Calculated properties

kyanite (Al2SiO5) (P-1), +1% biaxial strain in the (001) plane by DFT (r2SCAN) (remark: doubtful: a label or description may not fit the structure that was computed) -> conduction-band effective mass 0.41 m₀
In5GaP3Sb3 (No. 156) by DFT (r2SCAN) -> mean atomic volume 29.3 Å³ per atom